Within r2SCAN+rVV10, C3H10Mn2N2Se2 [Cmc21] is found to have an occupation n_2p per C atom of 2.9, an occupied C 2p band centre relative to the VBM of -6.30 eV, an occupation n_4p per Se atom of 5.1 and an occupied Se 4p band centre relative to the VBM of -1.92 eV.